{"formula": "tetragonal NbCuAl", "sg": "I4mm", "case": "neutral copper-on-niobium antisite defect, supercell of 27 atoms", "xc": "optB88-vdW", "D(E) averaged from about 0.4 eV below to about 0.4 eV above EF [states/eV per atom]": 0.436}
{"formula": "Bi2S2Se", "case": "I substituting for Se in a sheet, 1 in 7", "xc": "MACE-MPA-0 (machine-learned potential)", "substitution energy E_sub [eV]": 0.1}
{"formula": "tetragonal BaSn2Ge2", "sg": "I4/mmm", "case": "neutral missing barium atom, supercell of 25 atoms", "xc": "DFT-r2SCAN", "average outward displacement of the defect's nearest neighbors [Å]": -0.026, "max. displacement of host atoms [Å]": 0.135}
{"formula": "NiI3", "sg": "R-3", "case": "sheet, 2 layers", "xc": "rVV10", "remark": "doubtful: the cells may differ in a second way, such as a distortion that only some of them made, so their differences needn't come from the stated change", "D(E) averaged from about 0.2 eV below to about 0.2 eV above EF [states/eV per atom]": 0.841}